{"compound": "dimer-reconstructed (100) face of Si0.5Ge0.5 with OH bound to each dimer's silicon atom and H to its germanium partner, alternating sides along the row", "system": "etch step (*GeH)(*Si)2Si(OH) + HF(g) + HF(g) → (*GeH)(*Si)2SiF + HF(g) + H2O(g) (HF replacing OH, with a second HF as the proton's relay), initial d(Si–O) = 1.66 Å, d(Si–Si) = 2.35 and 2.36 Å, d(Si–Ge) = 2.47 Å at the reacting Si, 1.66 Å bond cleaved, 1.22 nm² supercell", "method": "r2SCAN+rVV10", "remark": "its k-points omit Γ, so the gap may be too wide; one random arrangement of the alloy", "bottom of the slab's unoccupied states relative to vacuum at the end of the step, with any evolved gas removed [eV]": -3.51}
{"compound": "(101)-oriented alpha-cristobalite SiO2 with a silanol number of 4.9 OH/nm2 (all single silanols)", "system": "reaction O-Si(NCO)3* + H2O → O-Si(NCO)2(OH)* + HNCO (co-reactant's ligand exchange; following O-H* + Si(NCO)4 → O-Si(NCO)3* + HNCO; the grafted Si is bonded to one O of the surface), slab area 1.63 nm² per cell", "method": "HSE06-D3(BJ)//r2SCAN+rVV10", "position of the reacted slab's lowest empty electronic state relative to E_vac after release of any product gas [eV]": -1.37}